First-principles data

## CaHfSiO5 in C2/c
r²SCAN results
remark: without LO-TO splitting
highest zone-center phonon: 982 cm⁻¹

## LiB2CN in Pmma
r²SCAN+rVV10 results
volume: 9 Å³ per atom